Computed values

Crystal; Space group; Case; Theory; Remark; Result
AsGa5InN5; #8; neutral point defect V_N (site 4 of 5), 36-atom simulation cell; r2SCAN+D3(BJ)-ATM; -; density of states within about 0.4 eV of the Fermi energy 0.106 states/eV per atom
L12 Al3Ti; -; point defect Ni_Al, 1 in every 24 substituted; GGA-PBEsol; -; density of states within about 0.4 eV of the Fermi energy 0.498 states/eV per atom
NNbVZr; #99; -; GGA-PBEsol; -; density of states within about 0.4 eV of the Fermi energy 0.817 states/eV per atom
AlCo2Mn; #225; point defect Be_Co, 1 in every 16 substituted; r²SCAN; -; "density of states within about 0.4 eV of the Fermi energy 0.558 states/eV per atom; spin polarisation of the electronic states near the Fermi level 25.85 %; net spin magnetization integrated over the cell 35.31 μ_B; max. atomic spin moment m_s 3.033 μ_B"
Cu3Ir4O12; #204; point defect Mn_Cu, 1 in every 6 substituted; GGA-PBEsol; doubtful; "density of states within about 0.4 eV of the Fermi energy 0.729 states/eV per atom; spin polarisation of the electronic states near the Fermi level -2.78 %"
BaCaLa2Rh; #10; point defect Sc_Ca, 1 in every 6 substituted; GGA-PBEsol; -; density of states within about 0.4 eV of the Fermi energy 1.176 states/eV per atom
skutterudite BaRu4Sb12; -; point defect Ni_Ru, 1 in every 8 substituted; optPBE-vdW; -; density of states within about 0.4 eV of the Fermi energy 0.437 states/eV per atom
Ta7NbC8; P2/m; -; SG4; -; density of states within about 0.4 eV of the Fermi energy 0.317 states/eV per atom
AgInSe2; #166; point defect Hg_Ag, 1 in every 7 substituted; r2SCAN-L; -; density of states within about 0.4 eV of the Fermi energy 0.272 states/eV per atom
C4Nb3Ta3W2; #156; point defect P_C (next to 3 Nb and 3 W), 1 in every 16 substituted; r²SCAN; -; density of states within about 0.4 eV of the Fermi energy 0.363 states/eV per atom
CaPt4Si2; #136; point defect Hf_Ca, 1 in every 4 substituted; SCAN; -; density of states within about 0.4 eV of the Fermi energy 0.408 states/eV per atom
ordered Sc3In0.5Ga0.5; #123; neutral point defect V_Ga, 32-atom simulation cell; HSE; -; density of states within about 0.4 eV of the Fermi energy 1.098 states/eV per atom